DFT results

Formula, Space group, Theory, Result
DyThN₂, R-3m, r²SCAN, calculated density 10.97 g/cm3; signed distance to the hull of all other phases (positive above) 30 meV/atom; total DOS at the Fermi energy 0.26 per eV per atom
KLaSe₂, R-3m, r²SCAN+rVV10, calculated density 4.38 g/cm3; signed distance to the hull of all other phases (positive above) -104 meV/atom; energy of cohesion 4.74 eV atom⁻¹